Calculated properties

r²SCAN gives a neutral Ni vacancy in V4Ni2Pt3 (space group Immm) (Ni-rich) an E_f of 1.97 eV.
r²SCAN predicts that a neutral Sc vacancy in Sc9Co3Sn4 (space group Pm-3m) (Sc-rich) has an E_f of -0.09 eV.
r²SCAN predicts that Va_Sc⁰ in intermetallic ScAl (space group No. 99) (under scandium-rich conditions) has an E_f of 0.53 eV.
r²SCAN+U gives a neutral V vacancy in Mg2HfV2O6 (space group Pnma) (V-rich) an E_f of 0.68 eV.
r²SCAN+U gives a neutral O vacancy in MgAl2TiO6 (space group R3) (O-rich) an E_f of 6.78 eV.
r²SCAN gives Va_Rh⁰ in intermetallic Sr₃Mg₈Rh₄ (space group No. 225) (under rhodium-rich conditions) an E_f of 0.13 eV.
r²SCAN+rVV10 predicts that Va_Te⁰ in Al₂GeTe₂ (space group No. 11) (under tellurium-rich conditions) has an E_f of 3.09 eV.
r²SCAN+rVV10 gives Va_V⁰ in magnesium vanadium sulfide Mg₃VS₄ (space group No. 164) (under vanadium-rich conditions) an E_f of 1.24 eV.
r²SCAN predicts that Va_N⁰ in half-Heusler lithium zinc nitride (under nitrogen-rich conditions) has an E_f of 2.46 eV.
r²SCAN+rVV10 gives Va_Al⁰ in aluminum tin telluride Al₄SnTe₄ (space group No. 82) (under aluminum-rich conditions) an E_f of 2.13 eV.
r²SCAN+rVV10 predicts that Va_Zn⁰ in cesium zinc selenide Cs₄ZnSe₃ (space group No. 2) (under zinc-rich conditions) has an E_f of 2.41 eV.
r²SCAN gives a neutral Cu vacancy in La7Cu6RhO21 (space group R-3) (Cu-rich) an E_f of 3.03 eV.
GGA-PBEsol predicts that Va_Pd⁰ in intermetallic LaPdPt₂ (space group No. 166) (under palladium-rich conditions) has an E_f of 1.27 eV.
HSE predicts that a neutral O vacancy in La2MgZrO6 (space group P21/c) (O-rich) has an E_f of 6.58 eV.
r²SCAN+rVV10 predicts that Va_Ba⁰ in barium platinum hydride Ba₂PtH₄ (space group No. 139) (under barium-rich conditions) has an E_f of 3.83 eV.
r²SCAN gives Va_Cu⁰ in intermetallic Ti₄CuAu₃ (space group No. 59) (under copper-rich conditions) an E_f of 1.62 eV.
r²SCAN gives Va_Y⁰ in intermetallic Y₉Co₈Ga₇ (space group No. 6) (under yttrium-rich conditions) an E_f of 0.48 eV.
r²SCAN gives Va_Os⁰ in intermetallic Er₂OsPd (space group No. 225) (under osmium-rich conditions) an E_f of 0.59 eV.
r²SCAN+rVV10 gives Va_Cd⁰ in cadmium iodide CdI (space group No. 164) (under cadmium-rich conditions) an E_f of 0.79 eV.
r²SCAN+rVV10 gives a neutral Te vacancy in Tm16BiTe26 (space group C2/m) (Te-rich) an E_f of 0.33 eV.
r²SCAN+rVV10 gives Va_S⁰ in barium iron sulfide Ba₂FeS₄ (space group No. 62) (under sulfur-rich conditions) an E_f of 0.89 eV.
r²SCAN+rVV10 gives Va_O⁰ in Li₂O₆PbTe (space group No. 146) (under oxygen-rich conditions) an E_f of 1.97 eV.
r²SCAN+rVV10 predicts that a neutral Ag vacancy in Ag2InGaTe2Se2 (space group C2) (Ag-rich) has an E_f of 0.51 eV.
r²SCAN+rVV10 predicts that a neutral Al vacancy in NaMgAl13Te20 (space group P1) (Al-rich) has an E_f of 0.92 eV.
r²SCAN gives Va_Pd⁰ in intermetallic Fe₃Pd₅ (space group No. 65) (under palladium-rich conditions) an E_f of 1.64 eV.
r²SCANh predicts that Va_Zn⁰ in H₂O₂Zn₂ (space group No. 31) (under zinc-rich conditions) has an E_f of 0.13 eV.
r²SCAN predicts that Va_O⁰ in yttrium nickel aluminum oxide YNi₃Al₄O₁₂ (space group No. 204) (under oxygen-rich conditions) has an E_f of 3.09 eV.
HSE predicts that a neutral S vacancy in AlSiS (space group R-3m) (S-rich) has an E_f of 4.29 eV.
r²SCAN predicts that a neutral Cd vacancy in Cd3ZnP8 (space group P21) (Cd-rich) has an E_f of 2.95 eV.
r²SCAN gives a neutral O vacancy in MnZrO4 (space group P2/c) (O-rich) an E_f of 3.30 eV.
r²SCAN predicts that Va_Hf⁰ in zinc hafnium nitride ZnHfN₂ (space group No. 33) (under hafnium-rich conditions) has an E_f of 10.06 eV.
r²SCAN+U gives Va_O⁰ in Al₇AsCaCdMn₁₁O₄₈Si₁₁ (space group No. 1) (under oxygen-rich conditions) an E_f of 2.21 eV.